formula	functional	remark	result
CoGe2(110)/CoB(110)	r²SCAN+rVV10	-	interfacial work of separation 3.83 J m-2; d_min (film–substrate) 1.95 Å; contact potential difference -0.59 eV
Mo3Si(100)/Bi4Ge3O12(100)	r²SCAN+rVV10 with HSE06 band edges	this method failed a lab check: a barrier's change between two metals on one substrate	φ_Bp 2.76 eV
NaTaO3(120) (orthorhombic perovskite type)/Au(001) interface	r²SCAN+rVV10	-	interlayer distance at the interface 2.00 Å
PtCoO2(01-12)/BP(111)B	r²SCAN+rVV10	-	d_min (film–substrate) 1.44 Å; interfacial dipole -0.16 eV
VPt deposited on c-BN(110)	DFT-r2SCAN	-	interfacial energy 3.71 J m-2
crystalline RuTa on top of amorphous ZrO2, with 4.5 O/nm² at the interface	DFT-r2SCAN	a learned potential made the glass; this method failed its lab check	effective work function 4.121 eV
Pmmn CuTe(001) on Pnma MoO3(100)	r²SCAN+rVV10	this method failed a lab check: work of separation	interfacial work of separation 0.30 J m-2
Pm-3m LaSn3(110) on Pnma YScO3(001)	r²SCAN+rVV10	this method failed a lab check: work of separation	interfacial work of separation 1.18 J m-2